First-principles data

According to r²SCAN+rVV10, the reaction O-H* + Ru(EtCp)2 → O-Ru(EtCp)* + EtCpH (Ru(EtCp)2 = bis(ethylcyclopentadienyl)ruthenium) at a full inhibitor layer of acetic acid (bound by AcOH + OH* → C2H3O2* + H2O; 3.4 per nm²), less one molecule per cell, on amorphous WO3 with 4.1 OH per nm² (a model of tungsten's native oxide) (1.46 nm² cell) (remark: not checked against measurements; one patch of a glass that a learned potential made) has an E(adsorbed products) − E(separated reactants) of 0.04 eV.
At the r²SCAN+rVV10 level, Cl-substituted a-InGaZnO4 (initially bare, 6.0 O nm⁻² replaced, 2 Cl for each) (in-plane supercell area: 1.16 nm2) (remark: a rebuilt layer, which a real surface needn't reach; one patch of a glass that a learned potential made) shows a VBM of the upper half of the slab vs. vacuum of -8.14 eV and a vacuum-referenced CBM projected on the upper half of the slab of -5.31 eV.
At the ωB97M-V//ωB97X-D3(BJ) level, an intermediate of the gas-phase reaction HCl + Si(NH2)4 → NH3 + SiCl(NH2)3 (singlet, whose only reacting bonds are the old Si-N and the new H-N; second reactant: a molecular model of an amino group; surface modeled: silicon nitride) (remark: not checked against measurements) shows a ΔH_298 with respect to the isolated reactants of -34.6 kJ/mol.
At the one-shot HSE06 on r²SCAN+rVV10 orbitals and geometries level, a self-standing TiO2(100) film of 6 cationic layers derived from the bulk brookite structure (Miller indices referred to a 9.2 × 5.4 × 5.1 Å cell, NH substituted for O, 1 per 28 Å² surface cell on each side) (remark: not checked against measurements; these methods wrongly put other TiO2 phases below rutile) shows an energy relative to the bulk rutile (P42/mnm) phase and free NH3 and H2O at 0 K of 426.0 meV per cation and an energy of the bulk counterpart above bulk rutile (P42/mnm) of -42.7 meV per cation.
At the rev-vdW-DF2//r²SCAN+rVV10 level, the reaction Mo(CO)6 → MoC6O6(NH2)* (in which the surface's Si-N bond parts, with what it took from the surface in brackets) at a full inhibitor layer of trichloro(propyl)silane (bound by Si(nPr)Cl3 + H* → SiC3H7Cl2* + HCl; 2.6 per nm²), less one molecule per cell, on amorphous Si3N4 surface with 4.3 NH2 nm⁻² and 4.3 NH nm⁻² (1.16 nm² periodic slab model) (remark: not checked against measurements; its edge-sharing tetrahedra may be unusually reactive; one patch of a glass that a learned potential made; the slab has a lower form) shows an E(adsorbed products) − E(separated reactants) of 0.46 eV.
At the HSE06-D3(BJ)//r²SCAN+rVV10 level, the reaction Al(NMe2)2* + F* + Ga(NMe2)3(g) → Al(NMe2)3* + GaF(NMe2)2(g) at a top Al atom (originally bonded to 5 F) on AlF3 in the amorphous phase (in-plane supercell area: 1.39 nm2) (remark: not checked against measurements; one site of one small amorphous model) shows an energy change on ligand uptake of 0.74 eV.
According to r2SCAN meta-GGA, polar orthorhombic (Pca21) Hf0.5Zr0.5O2 with Mn on 6.25% of the cation sites and compensating vacancies on 3.12% of the O sites (stress-free, one quasi-random Hf15Zr15Mn2O62 cell, single domain, axis 1 the long one and 3 along the polarization as counted from fluorite) (remark: not checked against measurements) has an elastic stiffness C44 of 78 GPa, an elastic stiffness C55 of 73 GPa and an elastic stiffness C66 of 107 GPa.
At the GGA-PBEsol level, wurtzite Al0.75Sc0.25N carrying Be on the cation sublattice at 4.17% site occupancy and O on the anion sublattice at 4.17% site occupancy (cell and ions relaxed to zero stress, one Al34Sc12Be2N46O2 SQS cell, single ferroelectric domain) (remark: the same calculation in r2SCAN+rVV10 missed its lab check) shows a d33 of 19.5 pm/V, a d31 of -7.1 pm/V, a d15 of -2.6 pm/V and an effective d33,f of a film clamped by its substrate, along c of 11.30 pm/V.
At the r²SCAN+rVV10//rev-vdW-DF2 level, solid Cu(C8H13N2)2 (C8H13N2 has SMILES CN=C(C)C=C1CCC[N-]1) (molecular crystal, space group Pbca, 8 formula units per primitive cell, an ordered model of a disordered crystal) (remark: the same calculation in rev-vdW-DF2 missed its lab check on differences between like compounds) shows a static-lattice sublimation energy of 151.1 kJ/mol and a heat of sublimation at 298 K (approximated as static energy − 2RT) of 146.1 kJ/mol.
According to DD-RSH-CAM, the Zn_Al defect in ScAl7N8 (Cm) (ordered alloy, Wyckoff position 2a, coordinated by 4 N at an average distance of 1.91 Å) (remark: a lower state may be missing; the carriers may be the host's own; a charge may not be stable; a further charge may be stable; this method missed its lab check) has a highest thermodynamically stable charge state of 1 e.
At the r²SCAN+rVV10 level, a full inhibitor layer of chlorotrimethylsilane (bound by SiMe3Cl → SiC3H9* + Cl*) on clean molybdenum (110) surface (2.0 molecules per nm² in a 1.54 nm² surface cell) (remark: its electronic state is in doubt) shows a mean interatomic distance of the Si-Mo bonds to the surface of 2.71 Å, a mean interatomic distance of the C-Mo bonds to the surface of 2.65 Å, an average Bader charge on each molecule's largest adsorbed fragment of -0.39 e and a difference in cell dipole moment, inhibited minus uninhibited surface (positive if its positive end points outward) of 0.99 e Å.
At the RPBE//rev-vdW-DF2 level, the reaction Ru(CH3)Cp(CO)* → Ru(CH3)(Cp)* + CO* on Ru(0001) shows an activation barrier relative to the adsorbed reactant of 0.03 eV.
According to B2GP-PLYP-D3(BJ)//ωB97X-D3(BJ), the gas-phase ion-pair formation e⁻ + allyl → CH2=C=CH2⁺ + H⁻ + e⁻ (parent molecule: allyl radical) (remark: not checked against measurements) has a thermodynamic threshold (T = 0 K) of 11.37 eV.
At the BEEF-vdW on rev-vdW-DF2 geometries level, an ordered monolayer of the carboxylic acid C12H24O2 (R-COOH → RCOO* + ½ H2, R = undecyl) on bare Co(0001) substrate (remark: not checked against measurements; a small difference, which magnifies errors) shows a ΔE_rxn per additional molecule for a coverage change from 3.81 to 4.76 nm⁻² (exothermic if negative) of -1.7 eV and a ΔE_rxn per additional molecule for a coverage change from 4.76 to 5.44 nm⁻² (exothermic if negative) of -0.1 eV.
At the CCSD(T)//PBE0-D3(BJ) level, the gas-phase reaction Nb(OMe)5 + H2O → Nb(OH)(OMe)4 + MeOH (remark: not checked against measurements) shows a reaction enthalpy ΔH_r at T = 298 K of 8.8 kJ/mol.
At the HISS level, the F_O defect in a-Ga-Zn-O (Ga/Zn = 2/1) (O site, originally CN = 4 with r(O–Ga) = 1.85, 1.92 Å and r(O–Zn) = 2.20, 2.24 Å, E_C − E_F = 0, w.r.t. ½F2 and ½O2) (remark: a learned potential made the glass; not checked against measurements; one site in one model; may include the glass's own relaxation; includes a lasting rearrangement of the glass) shows a formation energy of the defect in the -1 charge state of 1.21 eV.
At the HSE06 (relaxed in HSE06) level, N on O's site in amorphous In-Ga-Zn oxide (In:Ga:Zn = 3:2:1) (remark: a learned potential made the glass; not checked against measurements, and a related check on crystals missed) shows a site-to-site standard deviation of the oxygen vacancy filling energy (from ½N2, charge 0 → -1, E_F at the conduction band minimum) of 0.49 eV and a site-to-site standard deviation of the oxygen vacancy filling energy (from ½N2, charge +2 → -1, E_F at the conduction band minimum) of 0.66 eV.
According to HSE06 hybrid DFT, the Cl_i defect in zincblende gallium(III) antimonide (F-43m) (remark: a lower state may be missing; this method missed its lab check) has a highest thermodynamically stable charge state of 1 e and a minimum stable charge q_min of -1 e.
According to r²SCAN+rVV10, GaMe3 adsorbed on amorphous SiO2 with 2.1 OSiMe3 and 2.1 OH per nm² (associative (non-dissociative) adsorption at 0.69 nm⁻²) (remark: distant slab atoms move, so it may depend on the cell's size; one small patch, and a learned potential made the glass; the surface is metastable, as it has a lower form) has a net charge of the adsorbed species by Bader partitioning of -0.03 e and a VL shift upon adsorption of 0.24 eV.
According to HISS, the V_O defect in Si2N2O (disilicon dinitride oxide) (Cmc21) (spin state with total moment 1 μB for defect charge -1 and 0 μB for defect charge -2) (remark: a lower electronic state was found; such barriers missed their lab check, and real ones can be far lower) has an electron capture barrier E_b (classical, CCD, initial charge state q = -1) of 0.18 eV and a Marcus barrier for conduction-band electron capture by the -1 charge state of 0.19 eV.
At the HSE06 ΔSCF on r²SCAN geometries level, a Ga atom (with a share of the trapped electrons; neighbours O at 1.86, 1.88 and 1.97 Å; nearest metal Ga at 2.58 Å; 1.53 Å from the defect) at an O vacancy (charge 0; the missing O was bonded to 1 In and 2 Ga; nearest metals Ga at 1.5 Å, Ga at 1.6 Å, In at 2.3 Å, In at 3.5 Å and Ga at 3.6 Å) in amorphous In-Ga mixed oxide with a molar In-to-Ga ratio of 1:1 (remark: not checked against measurements; a learned potential made the glass; includes a lasting rearrangement of the glass) shows a Ga 2p core-level binding energy shift relative to the Ga average in the defect-free film of -0.25 eV.
According to PBE0-D3(BJ)/SMD//B3LYP-D4, the aqueous cleavage of the P-O bond of PO(OH)2-OPO(OH)2 (a cluster model of phosphosilicate glass) by F⁻ (3 further explicit waters, etchant at 1 mol/L, an alternative to the lowest path found, dissociative path) (remark: this method missed its lab check; rough, as a constrained structure stands in for a saddle) has a Gibbs energy of activation at 25 °C taken as the largest increase from the reactants or any preceding minimum of 111.7 kJ/mol.
According to RPBE on rescaled rev-vdW-DF2 geometries, N in place of one Ta atom 1.3 Å below the Al-terminated Al3Ta(110) surface (N relaxes off the site) (remark: the same calculation in rev-vdW-DF2 missed its lab check on pure metals) has a N-on-Ta defect formation energy E_f (chemical potentials: gas-phase NH3 − 3/2 H2 for N, elemental solid for Ta) of 2.56 eV and a segregation energy relative to the equivalent site 4.0 Å below the surface (negative if this site is favored) of 0.07 eV.
According to r²SCAN+rVV10, wz-GaN:Li,Hf with 12.5% Li and 25% Hf as percentages of all cation sites (fully relaxed Ga30Hf12Li6N48 supercell, one special quasi-random structure) has an average Z*_Born(Ga) for directions perpendicular to c of 2.74 e, a mean Z*_zz of Ga (z ∥ c) of 2.89 e, an average Z*_Born(Li) for directions perpendicular to c of 0.95 e, a mean Z*_zz of Li (z ∥ c) of 1.04 e, an average Z*_Born(Hf) for directions perpendicular to c of 3.54 e and a mean Z*_zz of Hf (z ∥ c) of 4.18 e.